When a free-standing (111) film of 5 cation layers cut from rhombohedral (R3) HfO2 (indexed on a 5.1 × 5.1 × 5.1 Å cell, 1×2 cell, with 1 × (O²⁻ added on the positive face and O²⁻ taken off on the negative face) per 88 Å² cell, faces named by its polarization as cut) is calculated with r2SCAN+rVV10 (remark: not checked against measurements; the film left that phase as it relaxed, and what it became depends on the search; rough, as the bare film leaves this phase), the energy change ΔE on adding charges to the faces of the bare film, per pair (negative if exothermic) is -0.999 eV.
We ran one-shot HSE06 on r2SCAN+rVV10 orbitals and geometries on a substrate-free Hf0.5Zr0.5O2 film with a thickness of 8 cation layers, cut parallel to the (011) plane of the polar Pca21 crystal (polar axis c, Hf and Zr in alternate planes, at -3% biaxial strain, with 1 × (OH⁻ added on the positive face and H⁺ added on the negative face) per 35 Å² cell) (remark: not checked against measurements; rough, as the bare film leaves this phase) and found that its H2O uptake energy of the bare film, normalised to the number of charge pairs placed on its faces (negative if favourable) is -0.384 eV.